Computed values

| Crystal | Case | Method | Remark | Ionization energy [eV] |
|---|---|---|---|---|
| VOBr (vanadium(III) oxide bromide) | two-dimensional crystal, cell parameters taken from TiOBr | r2SCAN | - | 5.82 |
| In₆TeS₅ | two-dimensional crystal, uniaxial ε = -0.75% along the shortest lattice translation | r2SCAN+rVV10 | doubtful | 6.59 |
| PbBi₂Se₄ | two-dimensional crystal, uniaxial strain ε_yy = +2%, y in-plane and ⊥ shortest lattice vector | SCAN | - | 6.13 |
| GaSe (gallium monoselenide) | two-dimensional crystal | HSE06@PBE | - | 6.00 |
| SnSe₂ (stannic selenide) | two-dimensional crystal | RPBE | - | 5.80 |
| GaSbSeTe₂ | two-dimensional crystal | LDA | doubtful | 5.25 |
| Ga2TeSe | sheet, +2% uniaxial strain in its plane, at right angles to a shortest lattice vector, other dimensions held | PBEsol | doubtful | 5.50 |
| GeSe (germanium(II) selenide) | two-dimensional crystal, biaxially strained in plane by +0.75% | LDA | - | 5.08 |
| MoSeTe | sheet | PBE | doubtful | 4.77 |
| SbInSe₂Te | two-dimensional crystal | PBE+D3 | doubtful | 5.15 |
| NbSeSI₂ | two-dimensional crystal | PBE0@PBE | - | 5.86 |
| CrGaS₂I₂ | two-dimensional crystal | PBEsol | - | 5.41 |